DFT results

Formula  Space group  Method  L*  Colour parameter a*  Yellowness (b*)  Chroma (C*ab)
Cu2Pt3Fe2  Cmmm  r²SCAN  82  1  0.00  2
Ti6BSe2  P-62m  r²SCAN  80  -2  8  9
BiAg3O4  P-43n  r²SCAN  60  -7  -7  10
GaZnAg6Sr2  C2/m  r²SCAN  88  -2  1  2
AlNb14Ti  P4/mmm  r²SCAN  80  5  3  6
Zn2Ga  Pnma  r²SCAN  89  -1  -3  3
Zn2AgMg4Ba  R-3m  r²SCAN  88  -2  1  2
Ca6Si5N2  Pmmn  r²SCAN  66  -3  0.00  3
Rh3TiMg2  Cmmm  r²SCAN  75  2  -2  3
Au2Pd3Sc  Cmmm  r²SCAN  77  -2  0.00  2
MnCrMoV  F-43m  r²SCAN  81  0.00  -1  1
Pd4EuK  F-43m  r²SCAN  77  -2  0.00  2
YbAu  Pnma  r²SCAN  82  1  12  12
Al3Zr  Pmmn  r²SCAN  78  -1  -3  3
InSr3O  C2/c  r2SCAN+rVV10  71  4  7  8
C1b AuMnSb  -  r²SCAN  82  -6  8  10